(0001)-oriented wurtzite-phase ZnO, surface-hydroxylated to 5.6 bridging OH groups/nm², surface Zn atom (bonded to 3 O, and to P of the adsorbate; 1.4 Å below the adsorbate-free surface's top heavy atom) beside intact adsorbed PH3, coverage 0.92 per nm² by PBEsol ΔSCF on r2SCAN+rVV10 geometries (remark: its lab check passed, but had no case like this; the slab has an unscreened polarization field; the slab's own field lowers the top's lines by roughly 0.2 eV against the substrate's; a bond of the surface opens) => E_B(Zn 2p3/2) − E_B(substrate Zn 2p3/2) 0.42 eV